Simulation summary

U4Re7Si6 (Im-3m), neutral Si vacancy, 34-atom cell, from the pure elements
functional: r²SCAN
formation energy E_f: 3.84 eV

(100) silver(II) sulphate surface (I-4, No. 82), thickness t = 8.8 Å
functional: MS-PBEl
work function Φ: 7.11 eV